Calculated properties

According to r2SCAN, an O atom (bonded to 4 Zn; 3.23 Å from the defect) at interstitial H (charge -1; as a hydroxyl; nearest metals In at 2.5 Å, In at 2.5 Å, In at 2.6 Å, Zn at 2.9 Å and Ga at 3.1 Å) in InGaZnO4 in the amorphous state (remark: not checked against measurements; a learned potential made the glass; metals trap two of the electrons, and in HSE06 such forms are almost never as stable as charge +1; includes a lasting rearrangement of the glass; without the cell's charged background, about 0.2 eV higher per unit of positive charge; with the core hole its sign may differ) has an O 1s binding energy shift in the initial-state approximation, relative to the O mean in the pristine film of 0.22 eV and a defect-induced initial-state shift in the O 1s binding energy of the same atom of 0.03 eV.